Computed values

When tetragonal BaSc<sub>2</sub>RuSb in I4/mmm is calculated with r2SCAN+rVV10, the heat of formation is -0.91 eV per atom.